First-principles data

formula, system, method, remark, total ionization cross section at an incident electron energy of 70 eV [Å²], total ionization cross section at an incident electron energy of 100 eV [Å²], total ionization cross section at an incident electron energy of 200 eV [Å²], total ionization cross section at an incident electron energy of 500 eV [Å²], total ionization cross section at an incident electron energy of 1000 eV [Å²]
gaseous GaMe3(thf), name: trimethyl(tetrahydrofuran)gallium, binary-encounter-Bethe (BEB) theory on G0W0 levels//ωB97X-D3(BJ), not checked against measurements, 25.9, 25.3, 20.3, 12.2, 7.48
gaseous HfMe4, name: tetramethylhafnium, binary-encounter-Bethe (BEB) theory on G0W0 levels//ωB97X-D3(BJ), not checked against measurements, 18.8, 18.0, 13.9, 8.00, 4.81
gaseous TeCl(OtBu), name: (tert-butoxo)chlorotellurium, binary-encounter-Bethe (BEB) theory on G0W0 levels//ωB97X-D3(BJ), not checked against measurements, 21.9, 21.0, 16.4, 9.44, 5.68
gaseous Hf(NH2)2(NMe2)2, name: diamidobis(dimethylamido)hafnium, binary-encounter-Bethe (BEB) theory on G0W0 levels//ωB97X-D3(BJ), not checked against measurements, 28.8, 27.9, 22.1, 12.9, 7.81
gaseous AlCl2(NEt2), name: dichloro(diethylamido)aluminium, binary-encounter-Bethe (BEB) theory on G0W0 levels//ωB97X-D3(BJ), not checked against measurements, 23.3, 22.5, 17.5, 10.1, 6.06